DFT results

ZrO2(-111) (monoclinic, hydroxylated, bridging OH at 4.5 nm⁻²), surface Zr atom (bonded to 7 O, and to O of the adsorbate; 1.9 Å below the adsorbate-free surface's top heavy atom) beside reacted H2O2 (split into HO2 (on Zr) and H (on O)), adsorbate coverage of 0.75 per nm² / HSE06 ΔSCF on r²SCAN+rVV10 geometries (remark: its lab check passed, but had no case like this; its calibration, in a metal, may not carry over; other products may be lower; less sure for a transition metal in a compound) / Zr 3d5/2 binding energy (referenced to the vacuum level of the adsorbate-free surface, calibrated to one measured line) 186.36 eV